Pm6WO12 (R-3)
functional: DFT-r2SCAN
remark: 4f levels left out
calculated minimum direct energy gap: 3.41 eV
calculated band gap with SOC: 3.24 eV
calculated minimum vertical band gap in the presence of SOC: 3.28 eV

Nb2VIr (Ama2)
functional: DFT-r2SCAN
K_0: 237 GPa

Hf2Mn3Al (R-3m, #166)
functional: DFT-r2SCAN
worst-axis ρ_0λ: 24.4 ×10⁻¹⁶ Ω m²

Ta14NbMo (Cmmm, #65)
functional: DFT-r2SCAN
width of the hyperbolic region: 0.00 eV
absorptive part ε_2 of the interband dielectric function averaged from 800 to 2500 nm: 23

Rb3K2CuAs2 (R-3m, #166)
functional: r2SCAN + SOC
r2SCAN gap with SOC: 1.18 eV

CaMn4Sb12 (Im-3, #204)
functional: DFT-r2SCAN
minimum Mn–Sb interatomic distance: 2.73 Å
minimum Ca–Sb interatomic distance: 3.57 Å

Sr7CaPt2O12 (R32, #155)
functional: DFT-r2SCAN
V_zz at the Ca nucleus: -5.26 ×10²¹ V/m²
asymmetry parameter of the electric field gradient at Ca: 0.00
magnitude of the Ca quadrupole coupling constant: 5.19 MHz
highest ν_NQR(Ca): 1.11 MHz

MoO(AsO4) (P4/n, #85)
functional: r2SCAN+U+rVV10 shifted to the HSE06 gap
threshold energy for direct absorption of 1 per micrometer: 2.88 eV
calculated optical absorption onset relative to E_g: 0.07 eV
threshold energy for direct absorption of 10 per micrometer: 4.58 eV
direct-transition absorption coefficient α(589 nm): 0.00 per μm
ideal solar cell efficiency η (thickness L = 0.5 μm, direct absorption): 5.9 %

SbCl5 (P63/mmc)
functional: r2SCAN + SOC
spin-orbit-induced spin splitting in the valence band: 0.00 meV
spin-splitting parameter α of the valence band: 0.00 eV Å
spin splitting Δ_CB: 0.00 meV
k-linear conduction-band spin-splitting coefficient: 0.00 eV Å

Hf2Ta2Ru (I4/mmm, #139)
functional: DFT-r2SCAN
remark: metallic, and in good metals electrons carry most of the heat
electronic thermal conductivity at 300 K from the Wiedemann–Franz law (PBEsol): 15 W/m-K
Pugh ratio (K/G): 2.39
compressional wave velocity: 4.22 km/s
shear-wave speed c_s: 2.19 km/s
mean sound velocity v_m: 2.45 km/s
T_D: 277 K
κ_L,min: 0.69 W/m-K

K2Li2P2O7 (C2/c)
functional: DFT-r2SCAN
energy above hull (E_hull): 0.0 meV atom⁻¹
cohesive energy (E_coh): 4.94 eV/atom
ρ_calc: 2.60 g cm⁻³

HfRhIn (P-62m, #189)
functional: DFT-r2SCAN
unscreened plasma frequency: 2.10 eV
RMS Fermi velocity: 2.70 ×10⁵ m/s
resistivity–mean free path product (ρλ): 32.8 ×10⁻¹⁶ Ω m²
lowest plasma frequency ω_p: 1.80 eV
maximum plasma energy ħω_p: 2.60 eV
ρλ along the most favorable axis: 21.4 ×10⁻¹⁶ Ω m²

ScRh2Zn (P4/mmm, #123)
functional: DFT-r2SCAN
unscreened plasma frequency: 5.08 eV
RMS Fermi velocity: 6.65 ×10⁵ m/s
resistivity–mean free path product (ρλ): 13.2 ×10⁻¹⁶ Ω m²
lowest plasma frequency ω_p: 4.75 eV
maximum plasma energy ħω_p: 5.69 eV
ρλ along the most favorable axis: 10.6 ×10⁻¹⁶ Ω m²

LiP (P212121, #19)
functional: r2SCAN shifted to the HSE06 gap
calculated optical absorption onset relative to E_g: 0.22 eV
threshold energy for direct absorption of 10 per micrometer: 2.41 eV
direct-transition absorption coefficient α(589 nm): 5.0 per μm
ideal solar cell efficiency η (thickness L = 0.5 μm, direct absorption): 21.8 %

C9H13N3OSSn (P21, #4)
functional: r2SCAN+rVV10
energy above hull (E_hull): 319 meV atom⁻¹
cohesive energy (E_coh): 4.43 eV/atom
ρ_calc: 1.78 g cm⁻³
formation energy with SOC: -0.017 eV/atom

Tl2ScPuSe4 (P2/m, #10)
functional: r2SCAN+rVV10
conduction-band density-of-states effective mass: 14 m0
conduction-band effective DOS at 300 K: 1.4e+21 cm^-3
CB1–CB2 separation within the CBM spin channel: 0.03 eV
hole effective mass: 12 m0
hole density-of-states effective mass: 13 m0
effective density of states in the valence band at 300 K: 1.1e+21 cm^-3